Calculations on WC-type HfS (space group P-6m2) with PBEsol yield a V/N of 17 Å³ per atom.

With rVV10, we obtain for the neutral Sn self-interstitial (Sn_i) in S8Sn2TaZr (space group No. 10) (24-atom supercell, referenced to the pure elements) a ΔEf of 1.2 eV.

With PBEsol, we obtain for the (100) surface of MnSiSm (space group No. 129) (3.9-Å-thick slab) a density of states within about 0.2 eV of the Fermi energy of 3.795 states/eV per atom, a spin polarization P close to the Fermi level of 74.70 % and a largest atomic spin magnetic moment of 5.689 μB.

With HSE06, we obtain for the neutral Ag self-interstitial (Ag_i) in AgAlO2 (space group No. 122) (supercell size: 32 atoms) a theoretical largest spacing between adjacent energy levels near the Fermi level of 1.516 eV and a theoretical energy separation between the highest filled and lowest empty states of 0.000 eV. In experiments on undoped AgAlO2 (β, cristobalite type), the band gap is 2.95 eV.

Calculations on Ru substituting for Mo (RuMo) in 2H-MoSe2 (1-in-8 replacement) with r²SCAN+D3(BJ) yield a unit-cell parameter a of 3.315 Å, a lattice parameter c of 12.92 Å, an average bond length at the dopant site (6 nearest neighbors) of 2.498 Å and a change in average atomic volume of 0.161 %.

Calculations on P substituting for Se (PSe) in PtSe2TaTe2 (space group No. 164) (1-in-8 replacement) with LDA yield a density of states within about 0.4 eV of the Fermi energy of 0.412 states/eV per atom.

With HSE06, we obtain for YbNi4Cd (space group F-43m) a density of states within about 0.4 eV of the Fermi energy of 0.527 states/eV per atom, a spin polarization P close to the Fermi level of -58.61 % and a largest atomic spin magnetic moment of 0.537 μB.

With r²SCAN+SOC, we obtain for the (100) surface of CaPdPtGe2 (space group I-4m2) (6.4 Å film) an E_vac − EF of 4.0 eV.

Calculations on Mo2NbSe6 (space group No. 8) with rev-vdW-DF2 yield a density of states within about 0.2 eV of the Fermi energy of 0.416 states/eV per atom.

Calculations on the (100) surface of Ge3Sn (space group No. 10) (slab thickness 6.8 Å, H-passivated) with HSE06 (remark: doubtful: a label or description may not fit the structure that was computed) yield a theoretical bandgap of 0.7 eV.

With LAK, we obtain for a neutral vacant O site (VO) (site 1 of 9) in Al2O3 (space group No. 6) (supercell size: 30 atoms) a theoretical largest spacing between adjacent energy levels near the Fermi level of 3.701 eV and a theoretical energy separation between the highest filled and lowest empty states of 3.701 eV. When undoped Al2O3 (phase not stated) is measured, the band gap is 8.7 eV (approximate value).

Calculations on Sn substituting for Pb (SnPb) in a sheet of I2Pb (1-in-12 replacement) with HSE06 yield a theoretical largest spacing between adjacent energy levels near the Fermi level of 2.908 eV and a theoretical energy separation between the highest filled and lowest empty states of 2.908 eV.